Calculated properties

r2SCAN ΔSCF on r2SCAN+rVV10 geometries run on bare Co(0001) slab, surface Co atom (bonded to H and 9 Co, and to C of the adsorbate; level with the adsorbate-free surface's top heavy atom) beside intact adsorbed CoCp2, surface coverage 1.19 nm⁻² (remark: its lab check passed, but had no case like this; partly dissociated, with a bond stretched by over 18%; at best metastable, as a reacted form is lower; about the mean of a spin-split line) finished: core-level Co 2p3/2 binding-energy shift (relative to the substrate's own line) = -0.08 eV, initial-state part of the Co 2p3/2 shift (relative to the substrate's own line) = -0.14 eV, final-state (screening) part of the Co 2p3/2 shift (relative to the substrate's own line) = 0.06 eV
r2SCAN ΔSCF on r2SCAN+rVV10 geometries run on hydroxyl-terminated α-Al₂O₃(0001) at a bridging OH coverage of 15.3 nm⁻², Co atom (in a molecule with no bond to the surface; bonded to 5 C and Co; one of 2 alike) of intact adsorbed dicobalt hexacarbonyl tert-butylacetylene, surface coverage 0.73 nm⁻² (remark: not checked against measurements; less sure for a transition metal in a compound) finished: core-level Co 2p3/2 binding-energy shift (relative to Co bonded to 5 C and Co in gaseous CCTBA) = -0.91 eV, initial-state part of the Co 2p3/2 shift (relative to Co bonded to 5 C and Co in gaseous CCTBA) = -0.24 eV, final-state (screening) part of the Co 2p3/2 shift (relative to Co bonded to 5 C and Co in gaseous CCTBA) = -0.67 eV
r2SCAN ΔSCF on r2SCAN+rVV10 geometries run on bare CoSi2(111), ending in a Si-Co-Si trilayer, surface Co atom (bonded to 6 Si, and to Cl and W of the adsorbate; 0.5 Å below the adsorbate-free surface's top heavy atom) beside reacted WOCl4 (split into Cl2OW (on Co and Si), Cl (on Si) and Cl (on Co and Si)), coverage 0.91 per nm² (remark: its lab check passed, but had no case like this; other products may be lower) finished: core-level Co 2p3/2 binding-energy shift (relative to the substrate's own line) = -0.31 eV, initial-state part of the Co 2p3/2 shift (relative to the substrate's own line) = -0.01 eV, final-state (screening) part of the Co 2p3/2 shift (relative to the substrate's own line) = -0.30 eV